Simulation summary

PBEsol with spin–orbit coupling predicts that Mg₂IrAg₂ in I4/mmm has a resistivity ρ at 300 K of 7.9 μΩ·cm.
r2SCAN gives Sr₄Bi₃ in I4̄3d a resistivity ρ at 300 K of 180.0 μΩ·cm.
r2SCAN gives LaRh₃Si₂ in Imma a resistivity ρ at 300 K of 19.0 μΩ·cm.
r2SCAN gives Mo₂Si in I4/mcm a resistivity ρ at 300 K of 35.0 μΩ·cm.
r2SCAN gives LiNi₂P₂ in I4/mmm a resistivity ρ at 300 K of 21.0 μΩ·cm.
r2SCAN gives NdNiP in P63/mmc a resistivity ρ at 300 K of 49.0 μΩ·cm.
r2SCAN predicts that ordered Zr₀.₂₅Ti₀.₇₅N in Pm3̄m has a resistivity ρ at 300 K of 22.0 μΩ·cm.
PBEsol predicts that MgCo in Fd3̄m has a resistivity ρ at 300 K of 25.0 μΩ·cm.
r2SCAN predicts that BaZnSn in P63/mmc has a resistivity ρ at 300 K of 76.0 μΩ·cm.
r2SCAN gives YCo₂B₂ in I4/mmm a resistivity ρ at 300 K of 13.0 μΩ·cm.
r2SCAN predicts that ZrB in R-3m has a resistivity ρ at 300 K of 17.0 μΩ·cm. When ZrB (fcc, Fm-3m) is measured, the resistivity is 30 μΩ cm.
r2SCAN gives Rh₃Zn₂Sn in P3̄m1 a resistivity ρ at 300 K of 4.7 μΩ·cm.